Calculated properties

Calculations on Rb2I2BrCl (space group Cm) (applied [001]–[010] shear of +2.25%) with CHGNet 0.3.0 (machine-learned potential) (remark: doubtful: it relaxed to a cell whose proportions differ from the given one's by over 8%) yield an E_strained − E_unstrained of 0.561 meV atom⁻¹ and a τ_shear of 0.185 GPa.